| Formula | Space group | Case | Theory | Remark | Total magnetic moment per atom [μB/atom] |
|---|---|---|---|---|---|
| Ni6Fe4CoPt | P1 | - | r2SCAN | - | 1.51 |
| (110)-oriented YMnAu4 surface | P4/mmm | 5.0 Å film | HSE06 | - | 0.80 |
| MoFePtNi | - | (100) film, about 7 Å thick, with Mn for the outermost Fe | r2SCAN | doubtful | 0.67 |
| CoCu3 | C2/m | (010) surface, 7.4 Å film | PBEsol | - | 0.37 |
| Pd5Ag | - | slab cut parallel to the (010) plane, about 12 Å thick, with Ni for the outermost Pd | r2SCAN | - | 0.42 |
| ErFe2Si2 | I4/mmm | - | PBEsol | - | 0.68 |
| CrGaSe3 | Cmc21 | 2D form, 2 layers | HSE06 | - | 0.60 |
| (110)-oriented Ti5Zn4Al surface | P4/mmm | 7.9 Å film | HISS | doubtful | 0.73 |
| (10-11)-oriented Co5Ge3 surface | P63/mcm | 5.6 Å film | LDA | - | 0.55 |
| (311)-oriented CrIr3 surface | Pm-3m | 6.8 Å film | rMS-RPBEl | - | 0.55 |
| (11-20)-oriented Co3Cu4 surface | R3m | 5.0 Å film | r2SCAN | - | 0.84 |
| Mn4VFeAl2 | P4/mmm | - | LDA | - | 0.61 |